{"compound": "β-Si₃N₄", "space_group": "P6₃/m, hexagonal", "system": "Siᵢ, charge -1, spin 1/2, about Cs symmetry, nucleus: N with 3 Si at 1.74 to 1.76 Å, 2.89 Å from the atom with the most spin", "method": "r²SCAN on HSE06 geometries", "remark": "in a test radical the isotropic part was over 25% off the all-electron value", "¹⁴N isotropic hyperfine coupling constant [MHz]": -1.50, "dipolar hyperfine coupling T of ¹⁴N (A∥ = A_iso + 2T) [MHz]": -0.25}